DFT results

When Gd₃Ag₂P₄ (Pnnm) is calculated with PBE+U, the a is 6.052 Å, the lattice constant b is 15.45 Å and the c is 4.212 Å.
When Pt₃Cd₃ZnSn (Pmm2) is calculated with LDA, the a is 4.355 Å, the lattice constant b is 5.898 Å, the c is 5.250 Å, the density is 13.63 g/cc and the mean distance to the closest neighbouring atom is 2.757 Å.
We ran r2SCAN on anhydrite (anhydrous calcium sulfate) and found that its a is 6.998 Å, its lattice constant b is 6.209 Å, its c is 7.009 Å, its density is 2.969 g/cc and its mean distance to the closest neighbouring atom is 1.621 Å. Experiment gives it a = 6.24 Å (oC24, on the paper's own axes) and a density of 2.96 g/cm³ (orthorhombic, 298 K).
When LiZnC₁₂ (P6/mmm) (+1.6% biaxial strain in the (11-20) plane) is calculated with PBE, the a is 4.345 Å, the c is 11.98 Å, the density is 1.852 g/cc, the mean distance to the closest neighbouring atom is 1.705 Å, the min. C–1NN distance is 1.433 Å and the longest center-to-vertex distance in the C coordination polyhedron is 1.447 Å.
When wurtzite gallium mononitride is calculated with PBEsol, the a is 3.182 Å, the c is 5.184 Å, the density is 6.120 g/cc, the mean distance to the closest neighbouring atom is 1.945 Å, the min. Ga–1NN distance is 1.945 Å and the longest center-to-vertex distance in the Ga coordination polyhedron is 1.952 Å. Experiment gives GaN (P63mc) a = 3.189, c = 5.186 Å (wurtzite, single crystal, 5e+19 carriers per cm³, 298 K, platelets grown at high pressure, high free-electron concentration, X-ray diffraction) and a density of 6.1 g/cm³ (298 K).
We ran PBE on a two-dimensional structure of GaTeCl and found that its a is 4.168 Å, its lattice constant b is 5.941 Å, its mean distance to the closest neighbouring atom is 2.352 Å and its vertical height h between the lowest and highest atoms is 5.329 Å.
When SrV₂P₄O₁₄ (P-1) (-1.5% uniaxial strain along [010]) is calculated with PBEsol, the a is 4.816 Å, the lattice constant b is 7.014 Å, the c is 7.911 Å, the density is 3.471 g/cc, the mean distance to the closest neighbouring atom is 1.613 Å and the min. V–1NN distance is 1.932 Å.
When wurtzite MgO (P63mc) is calculated with PBE, the a is 3.312 Å, the c is 5.113 Å, the density is 2.756 g/cc, the mean distance to the closest neighbouring atom is 1.990 Å, the min. O–1NN distance is 1.990 Å and the longest center-to-vertex distance in the O coordination polyhedron is 2.005 Å. Experiment gives MgO (Fm-3m) a density of 3.58 g/cm³ (Irtran 5).
When HfN (P63/mmc) (-1.5% biaxial strain in the (0001) plane) is calculated with PBEsol, the a is 3.083 Å, the c is 5.444 Å, the density is 14.26 g/cc, the mean distance to the closest neighbouring atom is 2.241 Å, the min. Hf–1NN distance is 2.241 Å and the longest center-to-vertex distance in the Hf coordination polyhedron is 2.241 Å. When unstrained HfN (Fm-3m) is measured, the density is 14 g/cm³ (theoretical density).
We ran PBEsol on In2Ga3N5 (R3m) (-1.2% biaxial strain in the (0001) plane) and found that its a is 3.273 Å, its c is 41.23 Å, its density is 6.626 g/cc, its mean distance to the closest neighbouring atom is 1.984 Å, its min. Ga–1NN distance is 1.913 Å and its longest center-to-vertex distance in the Ga coordination polyhedron is 1.992 Å.
We ran PBE on NaSmS₂ (P4/mmm) and found that its a is 4.093 Å, its c is 5.584 Å, its density is 4.216 g/cc, its mean distance to the closest neighbouring atom is 2.792 Å, its min. Na–1NN distance is 2.792 Å and its longest center-to-vertex distance in the Na coordination polyhedron is 2.894 Å.
We ran PBE on ordered In₀.₈Al₀.₂P₀.₆As₀.₄ (R3m) (-2.4% biaxial strain in the (0001) plane) and found that its a is 4.112 Å, its c is 52.28 Å, its density is 4.743 g/cc, its mean distance to the closest neighbouring atom is 2.514 Å, its min. P–1NN distance is 2.373 Å and its longest center-to-vertex distance in the P coordination polyhedron is 2.569 Å.
When WNiSi₄ (R-3m) (at 2.5 GPa) is calculated with PBEsol, the a is 3.689 Å, the c is 21.53 Å, the density is 6.967 g/cc and the mean distance to the closest neighbouring atom is 2.324 Å.
We ran PBEsol on Cu₄PtNi₂Al (R-3m) and found that its a is 4.061 Å, its c is 19.96 Å, its density is 10.38 g/cc, its mean distance to the closest neighbouring atom is 2.458 Å, its min. Pt–1NN distance is 2.509 Å and its longest center-to-vertex distance in the Pt coordination polyhedron is 2.531 Å.
When ordered Cd₀.₅Zn₀.₅Te (R3m) is calculated with LDA, the a is 4.386 Å, the c is 21.64 Å, the density is 5.984 g/cc and the mean distance to the closest neighbouring atom is 2.649 Å.
We ran LDA on ordered Mg₀.₂₅Zn₀.₇₅O (C2/m) and found that its a is 9.840 Å, its lattice constant b is 2.975 Å, its c is 5.142 Å, its density is 6.374 g/cc, its mean distance to the closest neighbouring atom is 2.089 Å and its conventional unit cell angle β is 100.0 °.
When ZrAl₂Sn (Pmm2) (-1% uniaxial strain along [100]) is calculated with PBE, the a is 3.046 Å, the lattice constant b is 5.087 Å, the c is 5.193 Å, the density is 5.446 g/cc, the longest center-to-vertex distance in the Al coordination polyhedron is 3.109 Å and the average strain perpendicular to the loading direction is 0.254 %.
When Ru₃Pt (Imm2) (+2.25% biaxial strain in the (001) plane) is calculated with r2SCAN, the a is 2.790 Å, the lattice constant b is 8.864 Å, the c is 4.652 Å, the density is 14.38 g/cc, the mean distance to the closest neighbouring atom is 2.695 Å and the min. Ru–1NN distance is 2.694 Å.
We ran PBEsol on Be₂TaScSn₂ (P-3m1) (at 4 GPa) and found that its a is 3.958 Å, its c is 7.166 Å, its density is 8.221 g/cc, its mean distance to the closest neighbouring atom is 2.479 Å and its mean Sn-site bond distance (CN = 3) is 2.339 Å.
When PbSiCSn (R3m) is calculated with r2SCAN+rVV10, the a is 3.287 Å, the c is 53.23 Å, the density is 7.319 g/cc and the mean distance to the closest neighbouring atom is 2.224 Å.
When ordered K₀.₅Li₀.₅TaO₃ (Amm2) is calculated with PBE, the a is 7.951 Å, the lattice constant b is 5.633 Å, the c is 5.745 Å, the density is 6.504 g/cc and the mean distance to the closest neighbouring atom is 2.020 Å.
When ordered Ge₁.₅Si₁.₅N₄ (C2) (-1% uniaxial strain along [100]) is calculated with PBE, the a is 9.336 Å, the lattice constant b is 6.723 Å, the c is 6.586 Å, the density is 4.638 g/cc, the mean distance to the closest neighbouring atom is 1.770 Å and the min. Ge–1NN distance is 1.845 Å.
We ran PBE on Tm₂Ni₁₂As₇ (P-6) and found that its a is 9.332 Å and its c is 3.813 Å.
We ran PBE on ScMn2Co5B2 (P4/mbm) and found that its a is 8.598 Å and its c is 2.936 Å.